Calculated properties

## Mn3 Pt5 (P2/m), +1% equibiaxial strain in (001), other strain components zero
PBEsol+DMFT results
largest lasting moment of a d shell in the paramagnet: 3.886 μB
largest instantaneous moment of a d shell: 3.999 μB

## Fe1 Ga1 Mn1 V1 (P4₂22)
PBEsol+DMFT results
largest lasting moment of a d shell in the paramagnet: 0.868 μB
largest instantaneous moment of a d shell: 2.104 μB
mass enhancement of the quasiparticles: 1.720

## Hf1 O4 V1 (I-4m2), cell parameters taken from HfSnO₄
PBEsol+DMFT results
largest lasting moment of a d shell in the paramagnet: 0.987 μB
largest instantaneous moment of a d shell: 1.553 μB

## Cr3 N4 Nb4 W1 (Amm2)
PBEsol+DMFT results
largest lasting moment of a d shell in the paramagnet: 0.098 μB
largest instantaneous moment of a d shell: 1.945 μB
mass enhancement of the quasiparticles: 1.175

## Co2PtNi3 (P3m1), -3.6% biaxial strain in the (0001) plane
PBEsol+DMFT results
largest lasting moment of a d shell in the paramagnet: 0.980 μB
largest instantaneous moment of a d shell: 1.665 μB
mass enhancement of the quasiparticles: 2.294

## ordered Hf₀.₅Ti₀.₅Au (C2/m), +3.6% [100] uniaxial strain, lateral dimensions fixed
PBEsol+DMFT results
largest lasting moment of a d shell in the paramagnet: 0.963 μB
largest instantaneous moment of a d shell: 1.842 μB
mass enhancement of the quasiparticles: 1.872

## Se1 Ti1 (Pnma)
PBEsol+DMFT results
largest lasting moment of a d shell in the paramagnet: 0.238 μB
largest instantaneous moment of a d shell: 1.636 μB
mass enhancement of the quasiparticles: 1.352

## Ag1 Al6 Co5 (Cmmm)
PBEsol+DMFT results
largest lasting moment of a d shell in the paramagnet: 0.338 μB
largest instantaneous moment of a d shell: 1.360 μB
mass enhancement of the quasiparticles: 1.625

## Ni4 Ti1 (R-3m)
PBEsol+DMFT results
largest lasting moment of a d shell in the paramagnet: 0.320 μB
largest instantaneous moment of a d shell: 1.650 μB
mass enhancement of the quasiparticles: 2.099

## Co5 Mn3 Pd2 (P3m1)
PBEsol+DMFT results
largest lasting moment of a d shell in the paramagnet: 2.128 μB
largest instantaneous moment of a d shell: 2.832 μB
mass enhancement of the quasiparticles: 2.685

## Fe3CoPtNi7 (Pmmm), -0.5% biaxial strain in the (001) plane
PBEsol+DMFT results
largest lasting moment of a d shell in the paramagnet: 2.544 μB
largest instantaneous moment of a d shell: 2.761 μB

## Mn1 Pt6 Ru1 (Fm-3m)
PBEsol+DMFT results
largest lasting moment of a d shell in the paramagnet: 4.066 μB
largest instantaneous moment of a d shell: 4.153 μB

## Ge2 Ir1 Mn2 Sc3 Sn1 (Amm2), +4.5% [010] uniaxial strain, lateral dimensions fixed
PBEsol+DMFT results
largest lasting moment of a d shell in the paramagnet: 3.162 μB
largest instantaneous moment of a d shell: 3.391 μB

## Mn1 S2 Te1 (R-3m), (0001)-plane biaxial strain: +1%
PBEsol+DMFT results
largest lasting moment of a d shell in the paramagnet: 2.489 μB
largest instantaneous moment of a d shell: 2.882 μB

## Ni3Fe (I4/mmm), on the lattice of Ni3Al
PBEsol+DMFT results
largest lasting moment of a d shell in the paramagnet: 2.504 μB
largest instantaneous moment of a d shell: 2.735 μB

## CoAgCu3 (R3m), -3% biaxial strain in the (0001) plane, other dimensions held
PBEsol+DMFT results
largest lasting moment of a d shell in the paramagnet: 1.030 μB
largest instantaneous moment of a d shell: 1.678 μB
mass enhancement of the quasiparticles: 2.659

## Co4 Ni3 (I4/mmm)
PBEsol+DMFT results
largest lasting moment of a d shell in the paramagnet: 1.303 μB
largest instantaneous moment of a d shell: 1.739 μB
mass enhancement of the quasiparticles: 3.680

## ordered TiGa₀.₅Al₁.₅ (R-3m)
PBEsol+DMFT results
largest lasting moment of a d shell in the paramagnet: 0.136 μB
largest instantaneous moment of a d shell: 1.651 μB

## Sr3VN3 (Cmcm)
PBEsol+DMFT results
largest lasting moment of a d shell in the paramagnet: 0.000 μB
largest instantaneous moment of a d shell: 1.530 μB

## Fe2AlB2 (Cmmm)
PBEsol+DMFT results
largest lasting moment of a d shell in the paramagnet: 0.729 μB
largest instantaneous moment of a d shell: 1.795 μB
mass enhancement of the quasiparticles: 2.219

## TiAlN2 (Pmmn)
PBEsol+DMFT results
largest lasting moment of a d shell in the paramagnet: 0.124 μB
largest instantaneous moment of a d shell: 1.422 μB
mass enhancement of the quasiparticles: 1.194

## Cu2 Fe1 Ni1 (I-4m2)
PBEsol+DMFT results
largest lasting moment of a d shell in the paramagnet: 2.430 μB
largest instantaneous moment of a d shell: 2.648 μB

## Co6 N1 (P-31m)
PBEsol+DMFT results
largest lasting moment of a d shell in the paramagnet: 0.681 μB
largest instantaneous moment of a d shell: 1.597 μB
mass enhancement of the quasiparticles: 2.171

## Ga3 La2 Ni4 Zn1 (P-4m2)
PBEsol+DMFT results
largest lasting moment of a d shell in the paramagnet: 0.097 μB
largest instantaneous moment of a d shell: 0.999 μB
mass enhancement of the quasiparticles: 1.182

## Ti2FeF9 (P-3m1)
PBEsol+DMFT results
largest lasting moment of a d shell in the paramagnet: 4.885 μB
largest instantaneous moment of a d shell: 4.897 μB

## Ni1 Pt1 (Pmmn)
PBEsol+DMFT results
largest lasting moment of a d shell in the paramagnet: 0.347 μB
largest instantaneous moment of a d shell: 1.061 μB
mass enhancement of the quasiparticles: 1.712

## 3R-MoSe2 (R3m)
PBEsol+DMFT results
largest lasting moment of a d shell in the paramagnet: 0.000 μB
largest instantaneous moment of a d shell: 1.750 μB

## Nb1 Ni7 (Fm-3m)
PBEsol+DMFT results
largest lasting moment of a d shell in the paramagnet: 0.356 μB
largest instantaneous moment of a d shell: 1.743 μB
mass enhancement of the quasiparticles: 1.778

## 3R-NbS₂
PBEsol+DMFT results
largest lasting moment of a d shell in the paramagnet: 0.251 μB
largest instantaneous moment of a d shell: 1.690 μB
mass enhancement of the quasiparticles: 1.182

## Mn₂AlB₂ MAB phase
PBEsol+DMFT results
largest lasting moment of a d shell in the paramagnet: 0.486 μB
largest instantaneous moment of a d shell: 1.872 μB
mass enhancement of the quasiparticles: 1.649

## Al2 N2 Ti3 V1 (P-6m2)
PBEsol+DMFT results
largest lasting moment of a d shell in the paramagnet: 0.316 μB
largest instantaneous moment of a d shell: 1.870 μB
mass enhancement of the quasiparticles: 1.260

## Fe11 Si5 (Pm-3m)
PBEsol+DMFT results
largest lasting moment of a d shell in the paramagnet: 2.369 μB
largest instantaneous moment of a d shell: 2.626 μB